Simulation summary

Formula, Symmetry, Theory, Result
BaSrSnSeS3, "Ama2, No. 40", r²SCAN+rVV10, volume 29.6 Å³ per atom
Y3RuI3, "P2_1/m, No. 11", r²SCAN+rVV10, net magnetic moment 0.00 μB per atom
KLiBeF4, "R3, No. 146", DFT-r2SCAN, electronic permittivity 1.75
VO, "Pmmn, No. 59", r²SCAN+rVV10, net magnetic moment 0.00 μB per atom